First-principles data

formula; symmetry; case; functional; remark; result
amorphous Ga2O3; -; "O atom (bonded to 3 Ga; 2.65 Å from the defect) at interstitial H (charge -1; as H on metal; nearest metals Ga at 1.6 Å, Ga at 2.5 Å, Ga at 2.6 Å, Ga at 2.8 Å and Ga at 3.7 Å)"; LAK on r²SCAN geometries; "such values missed their lab check; a learned potential made the glass; usually not the lowest form at this charge; includes a lasting rearrangement of the glass"; ¹⁷O quadrupolar coupling constant C_Q 5.77 MHz
solid Co(C12H20P)(acac) (C12H20P has SMILES CC(C)(C)c1ccc(C(C)(C)C)[p-]1); -; molecular crystal, space group P-1, 2 formula units per primitive cell; r²SCAN+rVV10//rev-vdW-DF2; the same calculation in rev-vdW-DF2 missed its lab check on differences between like compounds; "E_sub (no ZPE or thermal corrections) 134.3 kJ mol⁻¹; sublimation enthalpy at 298 K from the static energy with a −2RT correction 129.3 kJ mol⁻¹"
CCHCHCHC(C)CHC(a) → CCHC(C)CHCHCC(a) + H(a) on the Ru(0001) surface with a preadsorbed oxygen density of 3.9 atoms/nm²; -; 1.02 nm² cell; optB88-vdW//rev-vdW-DF2; "the same calculation in rev-vdW-DF2 missed its lab check on clean surfaces' barriers; the layer rearranges into a higher form than its reference, and a lower one may exist"; reverse barrier referenced to the products adsorbed separately 0.69 eV
(10-15) twin boundary in WC-type TaN; -; -; RPBE; not checked against measurements; separation work 3.67 J/m2
Mo (110), bare; -; "reaction Mo(CO)6 → Mo(CO)5* + CO* at a full inhibitor layer of ethanethiol (bound by EtSH → C2H5S* + ½ H2; 5.9 per nm²), less one molecule per cell,, 1.54 nm² cell"; r²SCAN+rVV10; "not checked against measurements; the inhibitors move aside, over an unknown barrier"; reaction energy to the adsorbed products, relative to the separated reactants -1.63 eV
copper; -; point defect Y(Cu); DFT-r2SCAN; the same calculation in PBEsol missed its lab check; "trace of the relaxation volume tensor 16.7 Å³; slope of the defect formation energy versus biaxial strain in the (111) plane (tensile positive) -218 meV/%; strain derivative of the defect formation energy under uniaxial tension along [100] -29 meV/%"
bare (0001)-oriented α-Al2O3 substrate; -; ordered monolayer of the phosphonic acid C10H6F17O3P (R-PO(OH)2 → RPO3H* + H*, R = 1H,1H,2H,2H-perfluorodecyl, H* on a surface anion), 3.41 molecules per nm², 2 per cell; rev-vdW-DF2; "protons moved, so the layer isn't quite the equation's product; includes a rearrangement of the surface"; "no. of gauche bonds in tails 0 per cell; average number of bonds to the surface 3 per molecule; mean d(O_mol–Al_surf) 1.89 Å"
the reaction CH3OH* → CH3* + OH* on Sc/Si-terminated ScSi(010) (axes c < a < b); -; -; optB88-vdW//rev-vdW-DF2; "the same calculation in rev-vdW-DF2 missed its lab check; the program warned about an electronic state"; activation energy from the adsorbed reactant 0.78 eV
amorphous 5:1:6 indium-gallium-zinc oxide; -; "O atom (of a hydroxyl; neighbours Zn at 2.06 Å (which has 4 O), Zn at 2.11 Å (4 O), In at 2.25 Å (6 O); H at 1.001 Å; 1.0 Å from the defect) at interstitial H (charge +1; as a hydroxyl; nearest metals Zn at 2.4 Å, Zn at 2.5 Å, In at 2.5 Å, Zn at 2.5 Å and Ga at 2.6 Å), 1 eV broadening, energy scale calibrated to ZnO's measured peak"; LAK with a full core hole on r²SCAN geometries; "not checked against measurements; a learned potential made the glass"; "cross section at the 1st of 2 maxima in the O K-edge NEXAFS spectrum 0.87 Mb; O K-edge XAS peak cross-section (peak 2 of 2) 1.57 Mb"
wurtzite-structure AlN containing 4.17 at.% magnesium and 4.17 at.% titanium relative to total cations; -; stress-free, one quasi-random Al44Mg2Ti2N48 cell, lowest unconstrained path found for polarization reversal in 48 formula units; HSE06 on r²SCAN+rVV10 geometries; -; calculated energy gap (at the transition state) 4.09 eV
amorphous In-Ga-Zn oxide (In:Ga:Zn = 4:1:1); -; "O atom (bonded to 3 In and 1 Ga; 2.82 Å from the defect) at an O vacancy holding one H (charge +1; as H on metal; the missing O was bonded to 2 In and 2 Ga; nearest metals Ga at 1.8 Å, Ga at 2.0 Å, In at 2.3 Å, In at 2.4 Å and Ga at 3.4 Å)"; HSE06 on r²SCAN geometries; "such values missed their lab check; a learned potential made the glass"; ¹⁷O quadrupolar coupling constant C_Q 2.02 MHz
C segregant at the Ti-terminated Rh(111)/TiN(111) coincidence interface; -; one solute atom per 1.00 nm², matched at 16:13 surface cells, rotated by 13.9°, TiN strained by -0.4% and -0.4%; RPBE; "the same calculation in r2SCAN missed its lab check; an idealized interface, with no sites tried inside the TiN; the conductor would break within itself first"; solute-induced change in the work of separation per solute atom in the Rice-Wang model, solute on the TiN side after fracture (negative = embrittling) -0.19 eV
PbLa3C; No. 221; r2SCAN structure; r²SCAN + Boltzmann transport with a constant mean free path; not checked against measurements; "[ρ(B) − ρ(0)]/ρ(0) (orbital, B ⊥ J, mean of three axes, Bλ = 100 T nm) 0.83 %; [ρ(B) − ρ(0)]/ρ(0) (orbital, B ⊥ J, mean of three axes, Bλ = 1000 T nm) 19 %; three-axis-averaged longitudinal orbital magnetoresistance at Bλ = 100 T·nm 0.16 %; three-axis-averaged longitudinal orbital magnetoresistance at Bλ = 1000 T·nm 2.0 %"
interstitial Sb in organosilicate glass (SiCOH) with a methyl-to-Si ratio of 1; -; charge +2, Fermi level at mid-gap, mean over cells' lowest sites; r²SCAN+rVV10 on r²SCAN geometries; "not checked against measurements; the glass is a bond-switching model"; "dissolution energy relative to bulk Sb 5.70 eV; E_sol (ref. free Sb atom) 2.91 eV"
silicon; -; Se(Si)-V(Si), charge 0, spin 1, about C3v symmetry, nucleus: Si with 3 Si at 2.35 to 2.37 Å, with the most spin, mean of 3 alike; PBEsol on HSE06 geometries; the ground state is unsure; atomic spin population (Voronoi partitioning) 0.307 electrons
dissociative attachment of a free electron to MoOCl (gas phase, products MoCl⁻ and O); -; -; CCSD(T)//ωB97X-D3(BJ); "not checked against measurements; some of this molecule's thresholds have a large triples correction; a ground state's spin is unsure"; thermochemical reaction threshold ΔE(0 K) 5.13 eV
lithium niobate; No. 161; LiNbO3-type structure, in tension along [10-11], other stresses relaxed; DFT-r2SCAN; past the first instability in r2SCAN; lateral strain normal to both the tensile axis and [-12-10] at 9.4% elongation -1.9 %
gas-phase oxidative addition Rh(acac)(cod) + NH3 → RhH(acac)(NH2)(cod); -; acac: acetylacetonate, cod: 1,5-cyclooctadiene; PBE0-D3(BJ)//ωB97X-D3(BJ); "the same calculation in ωB97M-V missed its lab check on transition metals' reaction enthalpies; a species has a lower, rearranged form"; ΔH_rxn at 298 K 125.0 kJ mol⁻¹
H at an interstitial site in amorphous In-Zn oxide (In:Zn = 1:5 at. ratio); -; mean over samples, Fermi level at the conduction band minimum, against ½H2; HSE06 (relaxed in HSE06); "a learned potential made the glass; not checked against measurements"; "formation energy of the energetically most favourable site, charge +1 -1.11 eV; formation energy of the charge -1 defect at its most stable site, with only hydrides counted in the -1 state 0.68 eV"
4H-silicon carbide; No. 186; P(Si)-C(i), 4H polytype, charge 0, Cs symmetry, local vibrational mode: the 3rd highest of 4, mostly of atoms other than the defect's C and P, in a phonon gap; DFT-r2SCAN; -; "mode kinetic energy fraction on the top contributor of 3 nearby C atoms 0.21; normalized kinetic energy distribution (KED) weight of the C atom contributing 2nd most to the mode out of 3 nearby 0.19; E_kin(atom)/E_kin(mode) for one C at 1.40 Å from the defect C 0.15; fraction of the mode's kinetic energy on a nearby C atom (3rd largest contribution among 3 such atoms) 0.06; squared amplitude of the normalized mass-weighted eigenvector on a Si atom 1.99 Å from the defect C 0.05; squared amplitude of the normalized mass-weighted eigenvector on a Si atom 2.24 Å from the defect C 0.05"
reaction Ni(CH2CHCH2)(Cp)* → Ni(Cp)* + CH2CHCH2* on Ni-terminated δ-Ni2Si(100) (axes b < a < c); -; -; RPBE//rev-vdW-DF2; this method puts whole depositions too far uphill; reaction energy at infinite separation of the adsorbed species -0.64 eV
unsupported ultrathin film of rutile-phase GeO2 (P42/mnm) consisting of 6 cation planes parallel to (101); -; 2×1 cell, with 2 H2O taken up on each face per 46 Å² cell; r²SCAN+rVV10; not checked against measurements; "vertical distance from cation layer 1 to cation layer 2, counted from the surface and averaged over the upper and lower faces 2.392 Å; vertical distance from cation layer 2 to cation layer 3, counted from the surface and averaged over the upper and lower faces 2.415 Å; vertical distance from cation layer 3 to cation layer 4, counted from the surface and averaged over the upper and lower faces 2.404 Å"
aqueous cleavage of the B-N bond of B(OH)2-NHB(NH2)2 (a cluster model of boron nitride) by F⁻; -; 3 further explicit waters, etchant at 1 mol/L, associative path; ωB97M-V/SMD//B3LYP-D4; this method missed its lab check; "Gibbs energy of activation at 25 °C taken as the largest increase from the reactants or any preceding minimum 73.2 kJ mol⁻¹; lg(k/s⁻¹) per bond from Eyring theory at 25 °C and c(etchant) = 1 mol/L 0.0; log10 of the dilute-limit bimolecular TST rate constant per bond in M⁻¹ s⁻¹ at 25 °C 0.0"
fluorosilicate glass (SiOF) with 7% F (modelled as Si36F8O68); -; reaction Si-F + NH3 → Si-NH2 + HF of one molecule with one Si-F bond, at one 1.58 Å bond picked as typical, with the attacked Si bonded to F at 1.58, O at 1.61, O at 1.61 and O at 1.61 Å, and the leaving F to 1 Si, in the product; r²SCAN+rVV10; the glass is a bond-switching model; "Bader charge on Si at the site of attack 3.24 e; Bader effective charge of the N atom originating from the molecule -1.66 e"